| crystal | case | functional | H-Br internuclear distance for the bond formed in going from reactants to products [Å] | Mayer bond order of the H–Br bond formed in the reaction |
|---|---|---|---|---|
| post-reactive complex in the gas-phase reaction of WBr4F with HF to give WBr3F2 and HBr | S = 1/2 | ωB97X-D3(BJ) | 1.43 | 0.94 |